Calculations on YAlO₃ (I4/mcm) (pressure: 16 GPa) with HSE06@PBE yield a calculated minimum vertical band gap of 5.563 eV.
Calculations on ordered Hf₀.₅Ti₀.₅IrSi₂ (Pm) (-3% [010] uniaxial strain) with r2SCAN yield an atomic volume of 14.6 Å³/atom.
With PBE, we obtain for Ru2IrCuAl4 (Pmmm) (+0.75% biaxial strain in the (100) plane) a density of electronic states g(E) within roughly 0.2 eV on either side of the Fermi level of 0.283 states/eV per atom, an energy difference ΔE with respect to the unstrained lattice of 1.305 meV per atom and an avg. in-plane stress (+ = tension) of 2.333 GPa.
Calculations on a sheet of TiSSe with PET-OMAD-S (machine-learned potential) (remark: without LO-TO splitting) yield an ω_max(Γ) of 366 1/cm.
Calculations on CoZnTe₂ (R-3m) with PBE (remark: without LO-TO splitting) yield an ω_max(Γ) of 201 1/cm.
Calculations on 2H-SiC (P63mc) (-1% biaxial strain in the (11-20) plane) with PBEsol yield an εzz (z normal to the (11-20) plane) of 0.368 %.
Calculations on ordered Hf₀.₅Zr₀.₅O₂ (Pc) (-1.5% biaxial strain parallel to (001), zero out-of-plane strain) with r2SCAN yield a mean NN distance of 2.047 Å, a shortest center-to-vertex distance in the O coordination polyhedron of 2.008 Å and a first-shell O bond distance (max.) of 2.240 Å.
Calculations on LaScSi2O7 (C2) with SevenNet-l3i5 (machine-learned potential) (remark: without LO-TO splitting) yield an ω_max(Γ) of 941 1/cm.
With rev-vdW-DF2, we obtain for ordered WTiS₀.₅Te₃.₅ (Cm) an average Ti-site bond length (6 nearest neighbors) of 2.743 Å.
Calculations on CoNiGeSi (Pmn21) (-1.2% biaxial strain in the (001) plane) with LDA yield a calculated electronic band gap of 0.00 eV.
With WC, we obtain for Ge₃Hf₃N₈ (P-6) (+2% biaxial strain parallel to (0001), zero out-of-plane strain) a calculated electronic band gap of 1.35 eV.
With WC, we obtain for ordered Mg₀.₂₅Zn₀.₇₅O (P3m1) (-1.6% [1-100] uniaxial strain) a hole effective mass (harmonic mean over directions) of 0.680 mₑ.